Simulation summary

Q: What does ωB97M-V//ωB97X-D3(BJ) give for gaseous PI2⁺ (cation of: phosphorus diiodide)?
A: The ground-state spin multiplicity is 1.

Task: estimate the ωB97M-V//ωB97X-D3(BJ) result for gaseous MoHCl⁻ (anion of: chlorohydridomolybdenum).
Answer: ground-state spin multiplicity 6

Q: What does ωB97M-V//ωB97X-D3(BJ) give for gaseous RhH2Cl⁻ (anion of: chlorodihydridorhodium)?
A: The ground-state spin multiplicity is 2.

Q: What does ωB97M-V//PBE0-D3(BJ) give for gaseous In(OH)?
A: The ground-state spin multiplicity is 1.

Task: estimate the ωB97M-V//ωB97X-D3(BJ) result for gaseous Ir(cyclo[C(CH2)CHCHCHCH])(chd) (chd: 1,3-cyclohexadiene).
Answer: ground-state spin multiplicity 2

Q: What does ωB97M-V//ωB97X-D3(BJ) give for gaseous CuF(OH)⁺ (cation of: fluoro(hydroxo)copper) (remark: a ground state's spin is unsure)?
A: The ground-state spin multiplicity is 3.

Q: What does ωB97M-V//PBE0-D3(BJ) give for gaseous SiF3?
A: The ground-state spin multiplicity is 2.

Task: estimate the ωB97M-V//PBE0-D3(BJ) result for gaseous MoCl.
Answer: ground-state spin multiplicity 6

Q: What does ωB97M-V//PBE0-D3(BJ) give for gaseous Pd(dmae)2 (dmae: 2-dimethylaminoethoxo)?
A: The ground-state spin multiplicity is 1.

Q: What does ωB97M-V//ωB97X-D3(BJ) give for gaseous ReOCl3 (name: trichlorooxorhenium)?
A: The ground-state spin multiplicity is 3.

Q: What does ωB97M-V//ωB97X-D3(BJ) give for gaseous POCl2⁺ (cation of: dichlorooxophosphorus)?
A: The ground-state spin multiplicity is 1.

Q: What does ωB97M-V//ωB97X-D3(BJ) give for gaseous Co(allyl) (name: (allyl)cobalt)?
A: The ground-state spin multiplicity is 3.